formula	method	ΔE vs. initial structure [eV]
Si: the Si(001) surface with 1 B, 1 Cl and 3 H added, and 1 Si removed, structure 528df9	PBEsol	-0.27